Within LAK with a full core hole on r2SCAN geometries, an O atom (of a hydroxyl; neighbours Ga at 1.91 Å (which has 4 O), Ga at 1.94 Å (5 O); H at 0.997 Å; 1.0 Å from the defect) at interstitial H (charge +1; as a hydroxyl; nearest metals Ga at 2.4 Å, Ga at 2.5 Å, Ga at 2.5 Å, Zn at 2.6 Å and In at 3.1 Å) in amorphous In-Ga-Zn-O (In:Ga:Zn = 1:3:2) (spectral broadening 1 eV, measured ZnO peak used as the energy calibration standard) (remark: such values missed their lab check; a learned potential made the glass) is found to have an onset of the O K-edge absorption (where the cross-section reaches 0.25 Mb) of 534.32 eV, a centroid of the O K-edge absorption (over 528 to 548 eV) of 539.86 eV and a peak energy of the O K-edge absorption (the only peak) of 539.6 eV.

W on Ti's site in rutile TiO2 in P42/mnm (charge 0, spin 1, about Cs symmetry, nucleus: Ti with 6 O at 1.88 to 2.01 Å, 2.89 Å from the atom with the most spin) was studied in DD-PBE0 on HSE06 geometries, where its net spin on the atom (in its Voronoi cell) equals 0.095 electrons.

The band of the bend of CH bonded to two C and Ru (the 2nd highest in wavenumber of 5 such; 2 modes per cell) at the reacting site after the step RuCp2 → C10H9Ru* + H* (RuCp2 dissociates at a C-H bond of a ring) on Ru(0001), with a quarter layer of O in hcp hollows (2×2) (slab model with a cell area of 1.0 nm²) was studied in rev-vdW-DF2 (remark: such values missed their lab check in r2SCAN+rVV10; the product may have lower forms), where its harmonic wavenumber (intensity-weighted mean) equals 1231 cm-1.

H elimination from adsorbed SiH3Cl to adsorbed SiH2Cl on Si-terminated PtSi(011) (lattice axes b < a < c) carrying 6.3 Cl/nm² (periodic surface cell of 1.58 square nanometres) was studied in optB88-vdW//rev-vdW-DF2 (remark: the same calculation in rev-vdW-DF2 missed its lab check on clean surfaces' barriers), where its activation barrier from the adsorbed reactant equals 0.79 eV and its energy of the transition state relative to the gas-phase reactant equals 0.43 eV.

A complex of boron on the aluminum site and zirconium on the aluminum site (BAl–ZrAl) in wurtzite AlN in #186 (defect charge of +1) was studied in r2SCAN (remark: such values missed their lab check), where its initial-state N 1s binding-energy shift from the perfect crystal (one atom 3.3 Å from the defect's centre) equals 0.98 eV and its initial-state N 1s binding-energy shift from the perfect crystal (one atom 3.5 Å from the defect's centre) equals 0.71 eV.

Within PBEsol, Cl diffusion along the coincidence interface of Cu(111) with O-terminated α-quartz SiO2(0001) (matched at 4:1 surface cells, rotated by 0°, SiO2 strained by 2.8% and 2.8%) (remark: the same calculation in r2SCAN missed its lab check; an idealized interface; may depend on the cell's width) is found to have an activation energy in the easiest direction minus the bulk's of 0.07 eV and an activation energy in the easiest direction minus the bulk's, plus the segregation energy of -1.99 eV.

Within r2SCAN-D4/SMD//B3LYP-D4, the aqueous cleavage of the Al-As bond of Al(OH)2(H2O)-AsH2 (a cluster model of AlAs) by acid hydrolysis with H3O⁺ (3 further explicit waters, etchant at 1 mol/L, hydrolysis) (remark: this method missed its lab check; the metal has fewer neighbors than in many solids, so may react far more easily than its film; the metal may hold too few waters; ωB97M-V's barriers on metals are below measured ones) is found to have a Gibbs energy barrier at 25 °C (largest rise from the reactants or any minimum reached first) of 46.0 kJ/mol and a log10 of the Eyring rate per bond in s⁻¹ (25 °C, 1 mol/L of etchant) of 4.7.

The reaction W-O + HCl → W-Cl + H-O of one molecule with one W-O bond in a-WO3 (at one 1.7 Å bond picked for a low transition state, with the attacked W bonded to 5 O, and the leaving O to 1 W) was studied in transition-state theory on r2SCAN+rVV10 (remark: not checked against measurements; a learned potential made the glass; other bonds change too; its cells are open ones, with large voids; the search is unsure in glasses with a metal; rough, as the saddle's unstable mode wasn't resolved; the attacked bond doesn't fully break; no tunnelling or back reaction), where its log10 of the rate constant in s⁻¹ (once the molecule is beside the bond, 400 °C) equals 10.4, its log10 of the rate per bond in s⁻¹ (in equilibrium with the gas at 1 bar, 400 °C) equals 6.6, its log10 of the rate constant in s⁻¹ (once the molecule is beside the bond, 900 °C) equals 10.9 and its log10 of the rate per bond in s⁻¹ (in equilibrium with the gas at 1 bar, 900 °C) equals 6.1.